Simulation summary

Q: What does r2SCAN give for substitutional Ge on the As site at the As-core 90° Shockley partial in gallium arsenide [F-43m] (Burgers vector 1/6⟨112⟩, line along ⟨110⟩, glide plane (111), core structure: glide set, with the double-period reconstruction, one defect per 16.0 Å of line)?
A: The Ge nearest-neighbour distance at the dislocation core (q = -1) is 2.39 Å, the net atomic charge of Ge at the dislocation core from Löwdin population analysis, charge state -1 is -0.02 e, the distance from the dislocation core center to the most stable site, q = -1 is 0.7 Å and the excess Voronoi volume, in the undecorated dislocation core, of the lowest-energy site for defect charge -1 is 2.9 %.